Task: estimate the DFT (r2SCAN) result for TaGeAs in P4/nmm, No. 129.
Answer: energy of formation -0.39 eV per atom

Q: What does DD-RSH-CAM with spin-orbit coupling give for NaCuAl2Te4 in C2/m, No. 12?
A: The theoretical band gap is 2.20 eV.

Q: What does DFT (r2SCAN) give for BaInO in P4/mmm, No. 123?
A: The energy of formation is -1.77 eV per atom.

Task: estimate the DFT (r2SCAN) result for Ni2Be3Si in P31m, No. 157.
Answer: energy of formation -0.34 eV per atom